Simulation summary

crystal	symmetry	system	functional	remark	result
clean Ge(001)-2x1	-	reaction H2O(g) → OH* + H* (dissociative adsorption; OH goes to the Sn atom and H to the Ge atom) at neighbouring atoms of two dimers in one row (bare Ge and bare Sn), 2.56 nm² cell	rev-vdW-DF2//r²SCAN+rVV10	r2SCAN+rVV10 missed its lab check on barriers	activation energy with respect to the adsorbed reactant 0.90 eV; ETS relative to separated reactants 0.38 eV; backward reaction barrier 0.79 eV
monoclinic HfO2	P21/c	W on Hf's site next to a vacancy of O, on the O site with 4 Hf neighbours at a mean 2.20 Å, net spin 1 μB at charge +1 and 2 μB at charge 0	r2SCAN meta-GGA	the host also self-traps holes; from an extrapolated curve; such barriers missed their lab check, and real ones can be far lower	classical hole capture barrier at charge 0 from the configuration coordinate diagram 1.70 eV
a single Sn adatom at a B step (with a triangular microfacet) of Ru(0001)	-	-	r²SCAN+rVV10	the slab's magnetism may be an artefact	adatom energy at the step bottom relative to the terrace -0.716 eV
α-Al2O3	R-3c	Hf on Al's site next to Si on Al's site, charge 0, atom: O with 1 Si at 1.72 Å and 3 Al at 1.89 to 2.13 Å, 1.7 Å from the defect	HSE06 ΔSCF on r²SCAN geometries	such values missed their lab check	O 1s core-electron binding energy shift (ΔCEBE) relative to the pristine lattice 0.59 eV
ZnInGaO4	R3m	Si on O's site, on the 3a site with 1 Zn + 3 In neighbours at a mean 2.13 Å	r²SCAN with HSE06 band edges	a lower state may be missing; an unsure finite-size correction	ZPL energy for electron capture by the +6 charge state 1.81 eV; lattice relaxation energy for electron capture by the +6 charge state 0.78 eV; mean phonon energy ħω for electron capture at q = +6 20 meV; lower bound on the Huang–Rhys factor S for electron capture in charge state +6 39.0; classical barrier for nonradiative electron capture in the +6 charge state 0.34 eV; 300 K emission peak width (FWHM) for capture of a CBM electron by the +6 charge state 0.48 eV
homogeneous gas-phase protolytic reaction between GeH₄ and (CH₃)₂NNH₂ producing GeH₃NHN(CH₃)₂ and H₂	-	-	ωB97X-D3(BJ)	-	Ge-N distance (new bond, first product) 1.84 Å; Mayer's bond order for the new germanium-nitrogen bond in the first-listed product 1.03; Hirshfeld charge of Ge in the first product 0.33 e; length of the hydrogen–hydrogen bond formed in the second reaction product 0.76 Å; order of the new H–H bond in the second reaction product from Mayer analysis 1.00
bare GaN(10-10)	-	Al atom (in C4H10AlO; bonded to O and C, and to 2 N and Ga of the surface) of reacted AlMe2(OiPr) (split into C4H10AlO (on Ga and N) and CH3 (on Ga)), coverage 1.01 per nm²	PBEsol ΔSCF on r²SCAN+rVV10 geometries	not checked against measurements; other products may be lower	Al 2p3/2 XPS chemical shift with respect to Al bound to O and 2 C in gas-phase dimethylaluminium isopropoxide -0.57 eV
amorphous Ta₃N₅ network	-	reaction Ta-N + HBr → Ta-Br + H-N of one molecule with one Ta-N bond, at one 2.06 Å bond picked for a low transition state, with the attacked Ta bonded to 6 N, and the leaving N to 3 Ta at angles of 103° and 119° to the bond	rev-vdW-DF2 on r²SCAN+rVV10 geometries	the same calculation in r2SCAN+rVV10 missed its lab check on reaction energies; a learned potential made the glass; other bonds change too; the search is unsure in glasses with a metal; the molecule falls apart with no barrier; the attacked bond doesn't fully break	reaction energy ΔE referenced to the isolated molecule and the bare glass, negative if favorable -0.03 eV